DFT results

Crystal & Case & Method & Remark & Result \\
\hline
H-passivated Si(001)-2×1, except at the reaction site, with a single Ga atom in the closest non-bonded top-layer site of the same type & reaction SiHCl3(g) → SiHCl2* + Cl* (dissociative adsorption) at the two atoms of one dimer (bare Si and bare Si), no H on Ga, 2.36 nm² cell & transition-state theory on r2SCAN+rVV10 & this method missed its lab check on barriers & log10 of the rate constant of crossing the barrier in s⁻¹ (from the adsorbed state, 800 °C) 10.8; log10 of the rate constant of crossing the barrier in s⁻¹ (from the adsorbed state, 1000 °C) 10.9 \\
non-crystalline SiO$_2$ with 4.1 surface OH per nm² & reaction O-Si(OEt)3* + H2O → O-Si(OH)(OEt)2* + EtOH (co-reactant's ligand exchange; following O-H* + Si(OEt)4 → O-Si(OEt)3* + EtOH; the grafted Si is bonded to one O of the surface), 1.45 nm² cell & transition-state theory on ωB97M-V//r2SCAN+rVV10 & r2SCAN+rVV10 missed its lab check on barriers; a higher saddle may lie on the way; a lower path may exist; one patch of a glass that a learned potential made & log10 of the rate constant of crossing the barrier in s⁻¹ (from the adsorbed state, 300 °C) 1.3; log10 of the rate constant of crossing the barrier in s⁻¹ (from the adsorbed state, 400 °C) 2.7 \\